First-principles data

## diamond cubic Si [Fd-3m], Ga on Si's site next to In on Si's site, charge -1, spin 1/2, about C3v symmetry, nucleus: In with 3 Si at 2.52 Å and 1 Ga at 2.68 Å, part of the defect, 2.68 Å from the atom with the most spin
HSE06 results
net unpaired spin inside the atomic Voronoi polyhedron: 0.233 electrons
integrated s spin density inside the atomic PAW sphere: 0.014 electrons
net p-electron spin within the atom's projector augmented-wave sphere: 0.243 electrons
integrated d spin density inside the atomic PAW sphere: 0.014 electrons

## gas-phase dissociative ionization e⁻ + IrMeCl2 → IrCl2⁺ + CH3 + 2 e⁻
CCSD(T)//ωB97X-D3(BJ) results
remark: not checked against measurements
0 K thermochemical limit for the reaction: 12.33 eV

## low-density amorphous InGaZnO4 (4.75 g/cm³), O atom (bonded to 1 In, 1 Ga and 1 Zn at 1.85 to 2.07 Å), quenched structure 4, no defects
r2SCAN results
remark: such values missed their lab check; a learned potential made the glass
C_Q(¹⁷O): 3.80 MHz
quadrupolar asymmetry parameter η_Q: 0.72

## m-ZrO2, vacancy-nitrogen pair (V_O–N_O), charge 0, spin 1/2, on the O site with 4 Zr at a mean 2.21 Å and the O site with 3 Zr at a mean 2.09 Å, about C1 symmetry, nucleus: O with 4 Zr at 2.17 to 2.29 Å, 6.12 Å from the atom with the most spin
r²SCAN on HSE06 geometries results
C_Q(¹⁷O): -0.87 MHz
net unpaired spin inside the atomic Voronoi polyhedron: 0.008 electrons

## one H atom on free-standing monolayer h-BN with a four-atom hole (one N and its three neighbours) whose 6 rim atoms are replaced by O, at its landing spot on the sheet
r²SCAN+rVV10 results
separation from the middle plane of the host sheet: 1.58 angstrom
net atomic charge of H from Bader analysis: 0.01 e
magnetic moment in the PAW sphere of H: 0.38 μB
distance from the guest H to the nearest O atom in the sheet: 3.00 angstrom
distance from the guest H to the nearest B atom in the sheet: 3.32 angstrom
largest shift in position of a sheet atom: 0.02 angstrom

## Cu substituting for one Al atom at a depth of 4.9 Å in Al/Sc-terminated Al3Sc(111)
RPBE on rescaled rev-vdW-DF2 geometries results
remark: the same calculation in rev-vdW-DF2 missed its lab check on pure metals
reaction energy ΔE for host + Cu(s) → Cu-substituted host + Al(s): 0.25 eV

## pyridine adsorbed on chlorinated monoclinic HfO2(-111), with 2.3 terminal Cl and 6.9 bridging Cl per nm², coverage 0.76 per nm², intact
RPA@PBEsol//r²SCAN+rVV10 results
remark: not checked against measurements
E_ad (negative values indicate attraction to the surface): -0.41 eV

## vanadium–germanium neutral-atom pair in isolation, pair energy minus the sum of the isolated-atom energies, lowest state found
scalar-relativistic CCSD(T) results
remark: not checked against measurements
interaction energy at a separation of 1.4 Å: 16.11 eV
interaction energy at a separation of 1.5 Å: 9.709 eV
interaction energy at a separation of 1.6 Å: 5.499 eV
interaction energy at a separation of 1.8 Å: 0.988 eV
interaction energy at a separation of 2 Å: -0.720 eV